[rev-vdW-DF2] Ti(N(CH3)2)2(C2H5)Cl adsorbed on Al-terminated γ-TiAl(110): C-C bond length within the adsorbate = 1.54 Å, Ti-H bond length within the adsorbate = 2.08 Å, longest Ti-N bond length within the adsorbate = 2.33 Å, longest C-N bond length within the adsorbate = 1.48 Å, Ti-Cl bond length within the adsorbate = 2.46 Å
[PBEsol + Boltzmann transport with a constant mean free path] Lu5Ni2In4 [Pbam, No. 55], r²SCAN geometry, c < a < b setting (remark: not checked against measurements): transverse orbital magnetoresistance Δρ/ρ (averaged over three axes, with field times mean free path at 100 T nm) = 2.8 %, transverse orbital magnetoresistance Δρ/ρ (averaged over three axes, with field times mean free path at 1000 T nm) = 54 %, longitudinal orbital magnetoresistance Δρ/ρ (averaged over three axes, with field times mean free path at 100 T nm) = 1.3 %, longitudinal orbital magnetoresistance Δρ/ρ (averaged over three axes, with field times mean free path at 1000 T nm) = 18 %
[transition-state theory on r2SCAN+rVV10] clean Ru(0001), tricarbonyl(trimethylenemethane)ruthenium adsorbed on a full inhibitor layer of isopropanol (bound by iPrOH → C3H7O* + ½ H2; 3.8 per nm²), less one molecule per cell,, lateral cell area 1.57 nm², under 10 Pa of gas (remark: not checked against measurements; the inhibitors move aside, over an unknown barrier; with estimated vibrations): log10 of the equilibrium fractional coverage by the intact molecule, ignoring reactions (250 °C) = 0.0
[r2SCAN+rVV10] polar o-Hf0.5Zr0.5O2 with 6.25% of the cations replaced by Eu and 1.56% of the O sites left vacant as compensation, fully relaxed, single Hf15Zr15Eu2O63 SQS: mean static permittivity (at fixed strain) = 23.2, static permittivity along the long axis a (at fixed strain) = 20.1, static permittivity along b (at fixed strain) = 24.3, static permittivity along the polar axis c (at fixed strain) = 25.1
[ωB97M-V//r2SCAN+rVV10] TiCl4 adsorbed on hydroxylated monoclinic HfO2(-111), with 2.3 terminal OH, 2.3 bridging OH and 2.3 H2O per nm², intact molecule, surface coverage 0.76 nm^-2 (remark: not checked against measurements; partly dissociated, with a bond stretched by over 18%; a bond of the surface opens): adsorption energy (negative if bound) = -2.39 eV
[HSE06 (partly with r2SCAN force constants) + T-matrix and Boltzmann transport] AlAs, Ru substituting for Al (Ru_Al), defect charge +1, concentration 1e20 cm⁻³, carrier-phonon scattering not included (remark: the same calculation in r2SCAN missed its lab check on dopants that give free carriers; the defect's scattering is probably a little low): lattice thermal conductivity at 300 K (with only the defect's force-constant change) = 74.9 W/(m K)
[LDA] (In, La)-codoped w-AlN with In on 4.17% and La on 4.17% of cation sites, fully relaxed, single Al44In2La2N48 SQS (remark: not checked against measurements): lattice constant a = 3.141 Å, lattice constant c = 5.026 Å
[ωB97X-D3(BJ)] gaseous GaF3(NCMe)⁻, doublet, anion of: (acetonitrile)trifluorogallium: zero-point energy = 1.399 eV
[ωB97M-V//ωB97X-D3(BJ)] gas-phase dissociative ionization e⁻ + Zr(SiH3)(OMe)3 → Zr(SiH3)(OMe)2 + OCH3⁺ (rearranged) + 2 e⁻ (remark: not checked against measurements): thermochemical threshold energy at 0 K = 12.27 eV
[r2SCAN] Cu [Fm-3m, No. 225], substitutional-interstitial Rh-O pair (Rh on the Cu site), cell with 108 lattice sites, defect–defect distance 2.06 Å, 4 bridging host atoms, O 5-fold coordinated to Cu: change in the relaxation volume on pairing = 0.1 Å³, largest displacement of a host atom = 0.28 Å, Bader charge of Rh = -0.20 e, shortest Rh-Cu distance = 2.51 Å, displacement of Rh off the lattice site = 0.13 Å, Bader charge of O = -1.10 e
[rev-vdW-DF2] SiCl2 adsorbed on the (131) surface of C54-phase TiSi2 with mixed Si/Ti termination (lattice parameters a < b < c) (remark: this method missed its lab check; some starts fell apart, so it may be short-lived): adsorption energy (negative if bound) = -3.43 eV, formation energy (against HCl(g), SiH4(g) and H2(g)) = -3.62 eV
[rev-vdW-DF2] cyclo-CCCCHCHCH adsorbed on Ir(211): shortest bond from adsorbate C to surface Ir = 1.99 Å, longest C-C bond length within the adsorbate = 1.45 Å, C-H bond length within the adsorbate = 1.09 Å
[harmonic transition-state theory on optB88-vdW//rev-vdW-DF2] elementary step *Al(Me-amd)I2 → *Al(Me-amd)I + *I on CoAl(110) (Al/Co-terminated), Me-amd: N,N'-dimethylacetamidinate (remark: the same calculation in rev-vdW-DF2 missed its lab check on barriers; an adsorbate has partly split): log10 of the forward rate constant in s⁻¹ (200 °C) = 11.6, log10 of the forward rate constant in s⁻¹ (300 °C) = 11.8, log10 of the forward rate constant in s⁻¹ (400 °C) = 11.9
[RPBE] S-substituted Σ5 (310)[001] STGB (Al site) of CsCl-type NiAl, with 1.29 solute atoms per square nanometre (remark: not checked against measurements): segregation energy from the same sort of site in bulk NiAl (negative if bound) (most stable site) = -1.41 eV
[r2SCAN+rVV10] t-ZrO2 (001) slab in vacuum (P42/nmc, 6 cation layers), reference cell for hkl: 3.6 × 3.6 × 5.2 Å, adsorbate loading per face: 2 HCl per 26 Å² (remark: not checked against measurements): change from the bulk in the spacing between cation layers 1 and 2 (counted from the surface, mean of both faces) = -1.2 %, change from the bulk in the spacing between cation layers 2 and 3 (counted from the surface, mean of both faces) = 0.0 %, change from the bulk in the spacing between cation layers 3 and 4 (counted from the surface, mean of both faces) = 0.1 %
[PBEsol on HSE06 geometries] diamond cubic Si [Fd-3m], C on Si's site next to interstitial H, charge 0, spin 1/2, about C3v symmetry, nucleus: Si with 4 Si at 2.35 to 2.37 Å, 3.86 Å from the atom with the most spin, mean of 6 alike: net spin on the atom (in its Voronoi cell) = 0.007 electrons
[CCSD(T) with measured sublimation enthalpies and rev-vdW-DF2's formation energy of the solid] reaction 8 AlH3(N(CH3)3)(g) + RuCl2(CO)3(g) → RuAl6(s) + 2 AlCl(g) + 8 N(CH3)3(g) + 3 CO(g) + 12 H2(g): reaction enthalpy at 298 K = 0.51 eV
[harmonic transition-state theory on rev-vdW-DF2] the reaction SiH3OC(CH3)(CHC(CH3)(O))* → SiH2OC(CH3)(CHC(CH3)(O))* + H* on Mo(321) (remark: this method missed its lab check on barriers; it probably has a faster way to split): log10 of the backward rate constant in s⁻¹ (300 °C, per site at unit coverages) = -0.4, log10 of the reaction probability per collision from the gas (300 °C) = 0.0
[DD-r2SCAN] α-Al2O3 [R-3c], interstitial Ni, in its lowest form at each charge (remark: not checked against measurements): relaxation volume (charge +2, Fermi level at the valence band top) = 11.0 Å³, relaxation volume (charge +2, Fermi level at the conduction band bottom) = 27.1 Å³
[transition-state theory on rev-vdW-DF2//r2SCAN+rVV10] amorphous SiO2 with 4.1 OH per 100 Å² of surface, reaction O-H* + Hf(MeCp)2Me2 → O-Hf(MeCp)2Me* + CH4 (Hf(MeCp)2Me2 = dimethylbis(methylcyclopentadienyl)hafnium) at a full inhibitor layer of (dimethylamino)trimethylsilane (bound by SiMe3(NMe2) + H* → SiC3H9* + C2H7N; 2.8 per nm²), lateral cell area 1.45 nm², under 10 Pa of gas (remark: not checked against measurements; from a constrained structure, not a true saddle; one patch of a glass that a learned potential made; the slab has a lower form; with estimated vibrations): Arrhenius activation energy of the reaction from the adsorbed state (250 °C) = 2.43 eV, log10 of the rate constant of the reaction from the adsorbed state in s⁻¹ (250 °C) = -11.2, log10 of the reaction probability per collision (250 °C) = -24.9
[LAK] Lu5Ir2 [C2/c, No. 15], structure optimized with r2SCAN, axes chosen so that a > c > b: mean Fermi velocity = 2.43 ×10⁵ m/s
[PBE0-D3(BJ)/SMD//B3LYP-D4 with no outer waters and a literature proton hydration energy] loss of H⁺ from the neutral complex [Co(C2H6O7P2)(H2O)4] to give [Co(C2H5O7P2)(H2O)4]⁻ in water, ligand, in any protonation state: 1-hydroxyethane-1,1-diphosphonate (remark: the same calculation in ωB97M-V/SMD missed its lab check; the method's mean absolute error on like measurements is 4.1 log units): pKa at 25 °C = 6.5
[harmonic transition-state theory on optB88-vdW//rev-vdW-DF2] the reaction SiH4* + F* → SiH3* + HF* on W(110) (remark: the same calculation in rev-vdW-DF2 missed its lab check on barriers; probably too high; only an estimate, as no saddle converged): log10 of the forward rate constant in s⁻¹ (200 °C, per site at unit coverages) = 0.0, log10 of the forward rate constant in s⁻¹ (300 °C, per site at unit coverages) = 2.6, log10 of the forward rate constant in s⁻¹ (400 °C, per site at unit coverages) = 4.4
[PBEsol on r2SCAN+rVV10 geometries] short-circuited metal-ferroelectric-metal capacitor with (001)-oriented Pca21 HfO2 and CoAl(110) electrodes, single-domain slab with 8 cation planes, CoAl in the CsCl structure strained to fit it, atomically abrupt interfaces, polarization measured from the cubic fluorite structure (remark: the same calculation in HSE06 missed its lab check; the electrode is strained by up to 7.3%): electron barrier (interface that the polarization points away from) = 1.53 eV, electron barrier (interface that the polarization points toward) = 2.35 eV, hole barrier (interface that the polarization points away from) = 2.92 eV, hole barrier (interface that the polarization points toward) = 2.10 eV
[scalar-relativistic r2SCAN] isolated Cr⁰–Zr⁰ atom pair, lowest-energy state found, separate α and β spatial orbitals: expectation value of S² (0.6 Å apart) = 0.00, expectation value of S² (0.7 Å apart) = 0.21, expectation value of S² (0.8 Å apart) = 0.07, expectation value of S² (0.9 Å apart) = 0.00, expectation value of S² (1 Å apart) = 0.00, expectation value of S² (1.1 Å apart) = 0.00
[ωB97M-V/SMD//B3LYP-D4] the transition state in the aqueous cleavage of the Zr-O bond of Zr(OH)3-OSi(OH)3 (a cluster model of a silicate of Zr) by acid hydrolysis with H3O⁺, 3 further explicit waters, etchant at 1 mol/L, hydrolysis; at this point: Zr-O breaks: Zr-O Wiberg bond order (bond to the leaving group) = 0.05, intrinsic atomic orbital charge on the central Zr = 1.85 e, intrinsic atomic orbital charge on the leaving O = -0.89 e
[rev-vdW-DF2] Cu(iPr-amd) adsorbed on Al-terminated θ-CuAl2(001), iPr-amd: N,N'-diisopropylacetamidinate: zero-point energy change on adsorption = 0.08 eV, net Bader charge on the adsorbate = -1.28 e, work function change on adsorption (one adsorbate per 1.83 nm²) = -0.62 eV, highest harmonic wavenumber of the adsorbate = 3143 cm-1
[r2SCAN+rVV10//rev-vdW-DF2] COH(ads) → OH(ads) + C(ads) on Rh(111) (remark: the same calculation in rev-vdW-DF2 missed its lab check; the slab's lower magnetic state isn't used): activation barrier from the adsorbed reactant = 1.70 eV
[PBE0-D3(BJ) on r2SCAN+rVV10 geometries] amorphous SiOC (9 at.% C, no H, modeled as Si42C10O64), reaction Si-O + HF → Si-F + H-O of one molecule with one Si-O bond, attack at Si bearing 3 O and 1 C, leaving O attached to 2 Si with a bond angle of 125°, at one 1.68 Å bond selected for a low-energy product (remark: the same calculation in r2SCAN+rVV10 missed its lab check on reaction energies; the glass is a bond-switching model): reaction energy (from the free gas and the empty glass, negative if favourable) = -1.91 eV
[PBE0-D3(BJ)/SMD//B3LYP-D4] wet-etch step in which H3PO4 in water breaks the Si-O bond of the SiO2 cluster model Si(OSiH3)2F-OSiH3, 3 additional explicit water molecules, 1 M etchant, associative mechanism (remark: this method missed its lab check; in ωB97M-V/SMD it lies below a neighboring minimum, so is no barrier from that side): Gibbs energy of the second transition state relative to the separated reactants (H transfer, 25 °C) = 52.7 kJ/mol, Gibbs energy of the third transition state relative to the separated reactants (Si-O breaks, 25 °C) = 57.8 kJ/mol
[HISS + transition-state theory with a kT/h prefactor] a C dangling bond (backed by three Si) near the interface of SiO2 on the polar faces of 4H-SiC, 0.8 Å into the 4H-SiC from interface 2, the C face, (000-1), of 4H-SiC against SiO2, total charge +1, reaction: among the atoms of C-H + H on an anion, a step that breaks C-H and C-H and forms H-H (remark: one path at one site in one model; a more direct path may be much lower; a higher saddle may be missing; the same calculation in HSE06 missed its lab check): log10 of the zero-point-corrected forward rate per second (at 125 °C) = -25.1, log10 of the zero-point-corrected forward rate per second (at 400 °C) = -9.3, log10 of the zero-point-corrected reverse rate per second (at 125 °C) = 0.6, log10 of the zero-point-corrected reverse rate per second (at 400 °C) = 5.9
[r2SCAN] glassy Ga2O3, O atom (bonded to 4 Ga; 2.77 Å from the defect) at interstitial H (charge -1; as H on metal; nearest metals Ga at 1.6 Å, Ga at 2.8 Å, Ga at 2.9 Å, Ga at 3.0 Å and Ga at 3.2 Å) (remark: such values missed their lab check; a learned potential made the glass; usually not the lowest form at this charge): quadrupole coupling C_Q of ¹⁷O = 3.19 MHz, field-gradient asymmetry η = 0.40